First-principles data

LiSbS2 in C2/c, -0.8% uniaxial strain along [010]
functional: LDA
theoretical Eg: 0.00 eV

Ti5C2N3 in R-3m, rhombohedral, -2% biaxial strain in the (0001) plane
functional: LDA
theoretical Eg: 0.00 eV

ordered In0.5Al0.5N in P3m1, trigonal, -0.75% uniaxial strain along [0001]
functional: LDA
theoretical Eg: 1.07 eV
experiment: In0.5Al0.5N (alloy, wurtzite, P63mc): optical gap 2.56 eV (film, sputtered on sapphire, degenerate n-type 10^20-10^21 cm-3, Burstein-Moss shifted)

B1 lithium hydride, -3% biaxial strain in the (111) plane, other dimensions held
functional: GW (G0W0@PBE)
theoretical Eg: 4.77 eV

Ga3As2Sb in P3m1, trigonal, +2% biaxial strain in the (0001) plane
functional: LAK
theoretical Eg: 0.00 eV

Na3Sb in Pmm2, +2.4% uniaxial strain along [010], other dimensions held
functional: PBEsol
theoretical Eg: 0.00 eV
experiment: unstrained Na3Sb (α, P63/mmc): band gap 1.1 eV

Zr2HfBa3O9 in P4/mmm, tetragonal
functional: HSE06@PBE
theoretical Eg: 5.04 eV

SnCdCs2Br5Cl in Amm2, orthorhombic, at 4 GPa
functional: PBEsol
remark: doubtful: the gap is so narrow that the bands may be crossed or inverted
theoretical Eg: 0.06 eV

CoFe in P-6m2, +2% uniaxial strain along [0001]
functional: PBEsol
remark: doubtful
theoretical Eg: 0.00 eV
experiment: unstrained CoFe (phase not stated): band gap 0 eV (metallic, no gap)

Ga4C in P-43m, at 8 GPa
functional: RPBE
theoretical Eg: 0.00 eV

SnSeTe, atomically thin sheet, +2.4% biaxial strain in its plane
functional: r2SCAN
theoretical Eg: 0.34 eV

Al2PAs in P-4m2, +5.4% shear strain between [100] and [001]
functional: PBE
theoretical Eg: 1.01 eV

MgZn3Se2Te2 in P3m1
functional: PBE+rVV10L+U
theoretical Eg: 0.90 eV

W3TaSe6Te2 in Pm, monoclinic
functional: r2SCAN
theoretical Eg: 0.00 eV

hafnium silicate in P63mc, hexagonal, on the lattice of GeSiO4
functional: HSE06@PBE
theoretical Eg: 6.60 eV
experiment: unstrained HfSiO4 (amorphous): band gap 6.0 eV

ordered Mg0.4Zn0.6S0.8Se0.2 in R3m, rhombohedral
functional: PBEsol
theoretical Eg: 1.73 eV

ordered CdS0.25Se0.25Te0.5 in Pm, monoclinic
functional: PBE+D3(BJ)
remark: doubtful: the gap is so narrow that the bands may be crossed or inverted
theoretical Eg: 0.12 eV

ordered Ge0.5Sn0.5I2, atomically thin sheet, -0.75% biaxial strain in its plane
functional: PBEsol+D3
theoretical Eg: 1.91 eV

Mo3S4Se2, atomically thin sheet
functional: HSE06@PBE
theoretical Eg: 2.24 eV

Ge2Sc2Te5 in P-3m1, trigonal
functional: rev-vdW-DF2
theoretical Eg: 0.64 eV

HfSSe in P3m1
functional: GW (G0W0@PBE)
theoretical Eg: 1.27 eV

anatase hafnia
functional: LDA
theoretical Eg: 4.28 eV
experiment: HfO2 (phase not stated): band gap 5.9 eV

Sn2CdSe2Te in Imm2, orthorhombic
functional: PBEsol
theoretical Eg: 0.00 eV

ordered Mg0.5Zn0.5O in P3m1, trigonal
functional: revPBE
theoretical Eg: 1.75 eV
experiment: Mg0.5Zn0.5O (alloy): band gap 4.5 eV (film)

AlIn2P2Sb in P3m1, trigonal, on the lattice of In2AlAs2Sb
functional: SCAN
theoretical Eg: 0.00 eV

ordered Sc0.5Al0.25Ga0.25N in P3m1, trigonal
functional: PBEsol
theoretical Eg: 2.20 eV

B2NP in C2/m, monoclinic
functional: LDA
theoretical Eg: 0.51 eV

SnPb in P3m1, trigonal, on the lattice of PbGe
functional: PBE
theoretical Eg: 0.00 eV

InB7N8 in Amm2, orthorhombic, at 2 GPa
functional: GFN1-xTB (tight binding)
theoretical Eg: 0.68 eV

Sn2CO6 in C2, monoclinic
functional: GW (G0W0@PBE)
theoretical Eg: 3.06 eV

ordered Ga0.5Al0.5As in P3m1, trigonal
functional: GW (G0W0@LDA)
theoretical Eg: 1.25 eV

ZrSn4Ge3 in P3m1, trigonal
functional: PBE
remark: doubtful: the gap is so narrow that the bands may be crossed or inverted
theoretical Eg: 0.11 eV